OH-terminated amorphous HfO2 (6.7 OH nm⁻²), C atom (in C5H9O2; bonded to 3 H and C; one of 3 alike) of reacted tBuCOOH (split into C5H9O2 (on Hf) and H (on O)), adsorbate coverage of 0.84 per nm² by HSE06 ΔSCF on r²SCAN+rVV10 geometries (remark: not checked against measurements; one small patch, and a learned potential made the glass; other products may be lower) -> core-level C 1s binding-energy shift (relative to C bonded to 3 H and C in gaseous tBuCOOH, a mean over 3 such atoms) -0.66 eV
α-cristobalite SiO2 (101) with silanol number αOH = 4.9 nm⁻² (single silanols), C atom (in C7H9MgO3; bonded to H, 2 C and Mg) of the adsorbed product of the step O-Mg(EtCp)* + O3 → O-Mg(EtCpO3)* (earlier: Mg(EtCp)2 binds at O-H and loses EtCp as EtCpH), adsorbate coverage of 0.61 per nm² by PBEsol ΔSCF on r²SCAN+rVV10 geometries (remark: not checked against measurements; the product may have lower forms) -> core-level C 1s binding-energy shift (relative to C bonded to H, 2 C and Mg in gaseous Mg(EtCp)2, C-C 1.42 Å, C-Mg 2.32 Å) -0.87 eV